r²SCAN predicts that orthorhombic Mg4NiIn in Immm has a magnetic moment of 0.00 μ_B/atom.
r2SCAN+U gives orthorhombic LaMnGaO5 in Pbam a formation energy from the elements of -2.65 eV atom⁻¹.